Simulation summary

YIn2AlN4 in I-4m2, #119 by DFT (r2SCAN) => average electron effective mass 0.12 m_e
PbZrO3 in Pnma, #62, +1% uniaxial deformation along [010] by DFT-PBEsol => average electron effective mass 0.41 m_e
La2YLuO6 in Pm, #6, +3% uniaxial deformation along [100] by DFT-PBE (remark: doubtful) => average electron effective mass 1.51 m_e
Lu2Ge2O5 in P-3m1, #164, 4 GPa by DFT-PBE => average electron effective mass 0.36 m_e
Hf3N2O3 in Cmcm, #63, -2.25% uniaxial deformation along [100] by DFT-PBE => average electron effective mass 0.87 m_e
SnSi3CGe3 in Cm, -1.5% biaxial strain in the (001) plane by DFT-PBE (remark: doubtful: the gap is so narrow that the bands may be inverted) => average electron effective mass 0.30 m_e
SrAl2ZrO6 in P4/mmm, #123 by DFT-PBEsol => average electron effective mass 0.60 m_e
LiAg7O4 in R-3m, #166 by DFT (r2SCAN) => average electron effective mass 1.08 m_e
ordered Sn0.5Si0.5O2 in P2_1/c, #14 by DFT-PBEsol => average electron effective mass 0.24 m_e
NaSbHf2O6 in I-42m, #121 by DFT-PBEsol => average electron effective mass 0.48 m_e
AgTaO3 in R-3c, #167, +4.5% uniaxial deformation along [1-100] by DFT-PBEsol (remark: doubtful) => average electron effective mass 0.45 m_e
Cs2TaNbO6 in P4/mmm, #123 by DFT (LDA) (remark: doubtful) => average electron effective mass 0.40 m_e
Cs2Sn2Cl3I3 in Pmmm, #47 by DFT-PBE => average electron effective mass 0.09 m_e
Ba3ZrTi2O9 in Cmmm, #65, -0.8% uniaxial deformation along [100] by DFT-PBE (remark: doubtful: the result may have an error that comes from the set-up or the analysis) => average electron effective mass 0.64 m_e
Al3GaSb2As2 in Cmm2, #35, under biaxial strain of +2.4% in the (001) plane by SCAN => average electron effective mass 0.13 m_e
In3AlP2As2 in Cm, #8 by vdW-DF-C09 => average electron effective mass 0.06 m_e